non-crystalline In–Ga–Zn oxide with [In]:[Ga]:[Zn] = 2:1:1, In atom (neighbours O at 2.07, 2.09, 2.19, 2.27 and 2.32 Å; nearest metal Ga at 2.97 Å; 2.39 Å from the defect) at an O vacancy holding one H (charge 0; as H on metal; the missing O was bonded to 3 In and 1 Zn; nearest metals In at 1.8 Å, Zn at 2.1 Å, In at 2.2 Å, In at 2.4 Å and Ga at 3.3 Å) by r2SCAN (remark: a learned potential made the glass; it may ionize in a larger cell; this form is never the stable one in HSE06) → s contribution to the local spin moment in the PAW sphere 0.062 electrons, p-projected spin density integrated over the atomic PAW sphere 0.045 electrons, local d spin magnetization in the PAW sphere 0.011 electrons